{"compound": "anatase-type TiO2 containing 1 oxygen vacancy and 2 Ti-site Al for every 32 formula units", "system": "lowest arrangement found, stress-free, space group C2/m, the ideal anatase cell's axes a ≤ b", "method": "PBEsol on r2SCAN+rVV10 geometries", "remark": "not checked against measurements", "average a-axis dynamical effective charge of titanium [e]": 6.35, "bb component of the Born effective charge tensor averaged over Ti sites [e]": 6.25, "Born effective charge along c averaged over all Ti ions [e]": 5.59, "average a-axis dynamical effective charge of aluminum [e]": 4.06, "bb component of the Born effective charge tensor averaged over Al sites [e]": 2.81, "Born effective charge along c averaged over all Al ions [e]": 3.60}
{"compound": "the reaction cyclo[CH(SiCl)CHCHCHCH]* → (Cp)* + SiCl* on Si/Ti-terminated Ti5Si3(0001)", "method": "r2SCAN+rVV10//rev-vdW-DF2", "remark": "the same calculation in rev-vdW-DF2 missed its lab check; run without spin, with rev-vdW-DF2's change with spin added; the program warned about an electronic state; only an estimate, as no saddle converged", "energy barrier for the surface reaction from the adsorbed initial state [eV]": 0.16}
{"compound": "Ni2Al3", "space_group": "P-3m1", "system": "Ge on Ni's site", "method": "PBEsol on r2SCAN geometries", "remark": "not checked against measurements", "dissolution energy of Ge with elemental bulk Ge and Ni as reference states [eV]": 1.94}
{"compound": "one palladium atom adsorbed on the bare (0001) face of β-phase Si3N4", "method": "r2SCAN+rVV10", "remark": "the surface is metastable, as it has a lower form", "shortest distance to an N atom at the most stable adsorption site [Å]": 2.19, "perpendicular height over the clean surface's highest atom, in the most favorable site [Å]": 0.21, "Bader charge at the most stable site [e]": 0.11, "magnitude of the adatom's Hirshfeld magnetic moment (spin only) at the lowest-energy site [μ_B]": 0.00}
{"compound": "α-quartz SiO2", "system": "(B(Si) + S(O)) complex, charge +2, spin 1/2, about C1 symmetry, nucleus: S with 1 O at 1.58 Å and 1 Si at 2.36 Å, part of the defect and with the most spin", "method": "DD-PBE0 on HSE06 geometries", "local spin population from Voronoi analysis [electrons]": 0.746}
{"compound": "Cl-precovered Mo(110) (8.9 Cl per nm²) with adsorbed NO", "system": "1.12 nm² cell", "method": "optB88-vdW//rev-vdW-DF2", "remark": "the same calculation in rev-vdW-DF2 missed its lab check on clean surfaces", "surface binding energy of the adsorbate, Eb (negative if bound) [eV]": -2.18, "adsorption energy penalty vs. the clean surface (positive = weaker binding) [eV]": 1.62}
{"compound": "gaseous TiHF3", "system": "name: trifluorohydridotitanium", "method": "binary-encounter-Bethe (BEB) theory on G0W0 levels//ωB97X-D3(BJ)", "remark": "not checked against measurements", "k_ion (Maxwellian electrons, kBT = 2 eV) [m³/s]": 3.4e-17, "k_ion (Maxwellian electrons, kBT = 3 eV) [m³/s]": 4.7e-16, "k_ion (Maxwellian electrons, kBT = 5 eV) [m³/s]": 4.6e-15, "k_ion (Maxwellian electrons, kBT = 10 eV) [m³/s]": 3.3e-14}
{"compound": "C", "space_group": "Fd-3m", "system": "interstitial Na, charge -1", "method": "DFT-PBEsol", "remark": "from a small supercell, whose images affect the defect strongly", "6th to 7th shortest Na–C interatomic distance [Å]": 1.90, "k_stretch(Na–C) for the 6th–7th nearest C [eV/Å²]": 14.7, "8th to 9th shortest Na–C interatomic distance [Å]": 1.93, "k_stretch(Na–C) for the 8th–9th nearest C [eV/Å²]": 13.2}
{"compound": "a-InGaZnO (In:Ga:Zn = 3:2:1)", "system": "O atom (bonded to 3 In; 3.42 Å from the defect) at interstitial H (charge -1; as a hydroxyl; nearest metals Ga at 2.4 Å, In at 2.7 Å, Ga at 2.8 Å, Ga at 3.0 Å and Ga at 3.0 Å)", "method": "DFT (r2SCAN)", "remark": "not checked against measurements; a learned potential made the glass; metals trap two of the electrons, and in HSE06 such forms are almost never as stable as charge +1; without the cell's charged background, about 0.2 eV higher per unit of positive charge; with the core hole its sign may differ", "O 1s XPS binding energy shift (initial-state approximation) referenced to the mean of all O sites in the defect-free film [eV]": -0.20, "change in the atom's initial-state O 1s binding energy on introducing the defect [eV]": 0.02}
{"compound": "freestanding buckled arsenene monolayer with one adsorbed Ni atom", "method": "r2SCAN+rVV10+SOC", "remark": "depends on the cell's size; such values missed their lab check", "transition level ε(+1/0) measured from the VBM [eV]": -0.18, "transition level ε(+1/0) measured down from the CBM [eV]": 1.98, "vacuum-aligned ε(+1/0) [eV]": -5.72}
{"compound": "gas-phase dissociation SeMe(tBu) → Se(tBu) + CH3", "method": "PBE0-D3(BJ)//ωB97X-D3(BJ)", "remark": "not checked against measurements", "bond dissociation energy (BDE) at 0 K [eV]": 2.63}
{"compound": "near-interface Ge dangling bond with two Si and one Ge back-bonds at SiO2 on strain-relaxed Si0.5Ge0.5(001)", "system": "1.4 Å into the Si0.5Ge0.5 from interface 1, total charge 0, reaction: Ge-Cl + H2O → Ge-OH + HCl", "method": "HSE06 + transition-state theory with a kT/h prefactor", "remark": "one path at one site in one model; more than one step, with one saddle converged; not checked against measurements", "log10 kf (kf in s⁻¹, ZPE-corrected) at 125 °C": 3.7, "log10 kf (kf in s⁻¹, ZPE-corrected) at 400 °C": 7.7}
{"compound": "the reaction Ni(CH2CHCH2)(Cp)* → Ni(CH2CHCH)(Cp)* + H* on Ni/Si-terminated NiSi(111) precovered with 1.9 (Cp) per nm²", "system": "1.54 nm² cell", "method": "r2SCAN+rVV10//rev-vdW-DF2", "remark": "the same calculation in rev-vdW-DF2 missed its lab check on clean surfaces' barriers", "energy barrier for the surface reaction from the adsorbed initial state [eV]": 0.83, "saddle-point energy with respect to the gaseous reactant [eV]": -1.35}
{"compound": "orthorhombic Si2N2O", "space_group": "Cmc2_1, #36", "system": "(N(O) + V(O)) complex, in its lowest form at each charge", "method": "DFT (r2SCAN)", "remark": "not checked against measurements", "minimum eigenvalue of the elastic dipole tensor P(q = -1), electron chemical potential at the VBM (positive for a defect that expands the host) [eV]": -7.9, "second-largest principal value of the elastic dipole tensor Pij at q = -1 with the Fermi level at the valence band edge (positive sign for expansion) [eV]": -4.1, "largest principal value of the elastic dipole tensor in charge state -1 with the Fermi level at the VBM (positive for lattice expansion) [eV]": 0.2}
{"compound": "zinc-blende GaP", "system": "Au(Ga), charge +1, spin 3/2, about Td symmetry, nucleus: Ga with 4 P at 2.36 Å, 9.44 Å from the atom with the most spin, mean of 4 alike", "method": "DD-PBE0 on HSE06 geometries", "remark": "the ground state is unsure", "local spin population from Voronoi analysis [electrons]": 0.000}
{"compound": "zinc-blende InP", "space_group": "F-43m", "system": "Mg on In's site next to P on In's site, charge +1, Cs symmetry", "method": "DFT (r2SCAN)", "remark": "further local modes may be missing", "average P–P bond length over 4 bonds to the defect P in a 64-site supercell with one k-point [Å]": 2.259, "average Mg–P bond length (3 bonds of the defect Mg, 64-site supercell, single k-point) [Å]": 2.514, "total spin moment m_spin [μ_B]": 0}
{"compound": "the reaction Rh(acac)(cod)* → Rh(acac)* + cod* on Rh(211) precovered with 5.6 Al per nm²", "system": "1.78 nm² cell, acac: acetylacetonate, cod: 1,5-cyclooctadiene", "method": "harmonic transition-state theory on r2SCAN+rVV10//rev-vdW-DF2", "remark": "the same calculation in rev-vdW-DF2 missed its lab check on clean surfaces' barriers; the slab's lower magnetic state isn't used; may be too fast, as any rise to the separated fragments isn't counted", "log₁₀ of the surface reaction probability per collision from the gas phase at 300 °C": 0.0}
{"compound": "amorphous oxide of In and Ga in the atomic ratio 2:1", "system": "O atom (neighbours Ga at 1.99 Å (which has 5 O), In at 2.15 Å (5 O), In at 2.22 Å (6 O), In at 2.23 Å (5 O); 2.49 Å from the defect) at an O vacancy holding one H (charge +1; as H on metal; the missing O was bonded to 4 In; nearest metals In at 2.0 Å, In at 2.2 Å, In at 2.3 Å, In at 2.6 Å and In at 3.6 Å)", "method": "DFT (r2SCAN)", "remark": "not checked against measurements; a learned potential made the glass; without the cell's charged background, about 0.2 eV higher per unit of positive charge; with the core hole its sign may differ", "O 1s XPS binding energy shift (initial-state approximation) referenced to the mean of all O sites in the defect-free film [eV]": 0.46, "change in the atom's initial-state O 1s binding energy on introducing the defect [eV]": 0.47}
{"compound": "GaAs(110), with one OH on each top Ga and one H on each top As", "system": "reaction O-H* + InMe3 → O-InMe2* + CH4 (first ligand exchange), 1.35 nm² cell", "method": "transition-state theory on HSE06-D3(BJ)//r2SCAN+rVV10", "remark": "r2SCAN+rVV10 missed its lab check on barriers", "log10(k/s⁻¹) from the adsorbed state at 300 °C": 6.8, "log10(k/s⁻¹) from the adsorbed state at 400 °C": 7.7}
{"compound": "hydrolysis of the Ge-H bond of Ge(SiH3)3-H (a cluster model of SiGe) by water assisted by H3PO4 in aqueous solution", "system": "3 further explicit waters, etchant at 1 mol/L, direct path with no adduct", "method": "LC-ωPBE-D3(BJ)/SMD//B3LYP-D4", "remark": "this method missed its lab check; ωB97M-V's barriers for Ge and SiGe are far above those from measured etch rates", "effective activation Gibbs energy at 25 °C (maximum rise above the lowest preceding minimum, reactants included) [kJ/mol]": 152.6, "log10 of the Eyring rate constant per bond (s⁻¹) at 25 °C and 1 M etchant": -13.9}
{"compound": "α-Al2O3", "space_group": "R-3c", "system": "Ca on Al's site next to interstitial Cu, charge +1, spin 1/2, about C1 symmetry, nucleus: Cu with 6 O at 1.86 to 2.03 Å and 2 Al at 2.23 to 2.27 Å, part of the defect and with the most spin", "method": "DD-PBE0 on HSE06 geometries", "remark": "transition-metal guests' couplings missed their lab check; the orbital term is left out, and may be large", "dipolar ⁶³Cu hyperfine coupling A_dip (A∥ = A_iso + 2A_dip) [MHz]": 298}
{"compound": "GaN", "space_group": "P63mc", "system": "cleavage through a sheet of In on Ga sites in the (10-10) plane, wurtzite structure, 1.51 In per nm² or 1 per 4 primitive cells of the plane, neutral cell, cut between atomic planes 1.84 Å apart, with Ga and N outermost on both sides, with In on the relaxed surface after cleaving", "method": "DFT (r2SCAN)", "Bader charge on In [e]": 1.46, "shortest In-N interatomic distance [Å]": 2.029, "height h_In above the highest host surface atom [Å]": -0.05}
{"compound": "S on Si's site near the interface of pseudomorphic Si0.75Ge0.25 on Si(001)", "system": "3.4 Å into the Si from interface 1", "method": "HISS", "remark": "one site in one model; shallow levels aren't counted", "thermodynamically stable charge state for EF at the Si0.75Ge0.25 valence band maximum [e]": 2, "stable charge q at the Si0.75Ge0.25 conduction-band edge Fermi level position [e]": 0.00}
{"compound": "MgZnO2 (Pmc21) with 12.5% of the Zn sites occupied by Ga (2.6×10²¹ cm⁻³)", "system": "ordered alloy, periodic array of neutral dopants, at the undoped r2SCAN lattice, no spin-orbit coupling", "method": "HSE06 on r2SCAN geometries", "remark": "not checked against measurements", "Fermi level position above the CBM (pristine host, same electron density, compensating jellium) [eV]": 1.692}
{"compound": "rock-salt phase of Al0.67Sc0.33N containing 8.33 at.% Ti (cation basis) and 8.33 at.% C (anion basis)", "system": "stress-free, one quasi-random Al28Sc16Ti4C4N44 cell", "method": "DFT-PBEsol", "remark": "the same calculation in r2SCAN+rVV10 missed its lab check; sensitive to the k-mesh or electronic state", "ΔE relative to wurtzite [meV per formula unit]": -10.1}
{"compound": "amorphous Ga-Zn oxide (Ga:Zn = 5:1)", "system": "12 O atoms (those within 4 Å of the defect) at interstitial H (charge -1; as H on metal; nearest metals Zn at 1.6 Å, Ga at 1.8 Å, Ga at 2.7 Å, Ga at 2.8 Å and Ga at 2.8 Å)", "method": "DFT (r2SCAN)", "remark": "not checked against measurements; a learned potential made the glass; usually not the lowest form at this charge; without the cell's charged background, about 0.2 eV higher per unit of positive charge", "average defect-induced change in the initial-state O 1s binding energy of the same atoms [eV]": -0.20}
{"compound": "amorphous SiOₓ with x = 1.75 (modelled as Si40O70)", "system": "reaction Si-O + HBr → Si-Br + H-O of one molecule with one Si-O bond, at one 1.63 Å bond picked for a low transition state, with the attacked Si bonded to 3 O and 1 Si, and the leaving O to 2 Si at an angle of 129° to the bond", "method": "rev-vdW-DF2 on r2SCAN+rVV10 geometries", "remark": "not checked against measurements; the glass is a bond-switching model", "energy of the pre-reaction complex relative to the gas-phase molecule and the bare glass [eV]": -0.36}
{"compound": "amorphous HfO2 with 6.7 OH per nm²", "system": "reaction O-H* + Ta(NtBu)(NEt2)3 → O-Ta(NtBu)(NEt2)2* + HNEt2 (first ligand exchange), 1.19 nm² cell", "method": "ωB97M-V//r2SCAN+rVV10", "remark": "not checked against measurements; one patch of a glass that a learned potential made", "adsorption energy before reaction (negative if bound) [eV]": -1.79, "E(separated products, best site found) − E(separated reactants) [eV]": -2.13}
{"compound": "the reaction H2O* + O* → 2 OH* on Hf/N-terminated HfN(100)", "method": "optB88-vdW//rev-vdW-DF2", "remark": "not checked against measurements", "reaction energy with each species adsorbed separately [eV]": -1.53}
{"compound": "monoclinic ordered In0.125Al0.875N", "space_group": "Cm, #8", "system": "Re(In), an ordered alloy", "method": "hybrid DFT (HSE06)", "lowest stable defect charge state [e]": -1}
{"compound": "polar orthorhombic (Pca21) HfO2 with Sn on 6.25% of the cation sites", "system": "(001) film at +2% biaxial strain, one quasi-random Hf30Sn2O64 cell, uniform polarization reversal with the polar and spacer layers swapping roles", "method": "DFT-PBEsol", "remark": "the same calculation in r2SCAN+rVV10 missed its lab check; real films switch at far lower fields", "ideal coercive field from the steepest point of the switching energy profile, forward [MV/cm]": 36.4, "intrinsic coercive field from the maximum slope of the switching path, backward [MV/cm]": 28.5}
{"compound": "orthorhombic Ba4Ti3O10", "space_group": "Fmm2, #42", "method": "HSE06 on r2SCAN+rVV10 geometries", "theoretical energy band gap [eV]": 3.8}